Calculated properties

CrIr (P-6m2, No. 187), Rh on the Ir site (Rh_Ir), 1 in 18 by r²SCAN -> substitution energy 0.26 eV
YNiGe (Pnma), neutral B interstitial, 24-atom cell, from the pure elements by LDA (remark: doubtful: it includes the strain energy of another functional's geometry) -> formation energy 0.84 eV
MoO2, (111) film, about 8 Å thick, with S for the outermost O by PBEsol+SOC -> net magnetic moment 0.20 μB/atom
Y4PSe2S (P2/m), Br substituting for S, 1 in 4 by r²SCAN+SOC -> density of states within about 0.4 eV of the Fermi level 0.382 states/eV per atom
TiMnRh2 (P4/mmm, No. 123), (110)-oriented surface, 8.7 Å film by r²SCAN -> work function 4.55 eV
IrRh5Pt4 (P4/mmm, No. 123) by LDA -> density of states within about 0.4 eV of the Fermi level 1.508 states/eV per atom
InGaAl3Sb5 (Imm2, No. 44) by HSE -> volume 30.3 Å³/atom
Mg2Ir3Zn6 (C2/m, No. 12), (001)-oriented surface, 9.5 Å film by r²SCAN -> density of states within about 0.2 eV of the Fermi level 0.344 states/eV per atom
powellite (calcium molybdate), Co on the Ca site (Co_Ca), 25% Co by PBEsol+U -> net spin moment of the cell 3 μB, largest spin moment on one atom 2.721 μB
Ti4IrRh (P4/mmm), (101) surface, 11.6 Å film by r²SCAN+SOC -> density of states within about 0.2 eV of the Fermi level 0.751 states/eV per atom
Ti6NbBi (Amm2, No. 38), Pb on the Bi site (Pb_Bi), 1 in 4 by GGA-PBEsol -> substitution energy 0.24 eV
Ti5Sn3 (P63/mcm, No. 193) by GGA-PBEsol -> density of states within about 0.4 eV of the Fermi level 0.930 states/eV per atom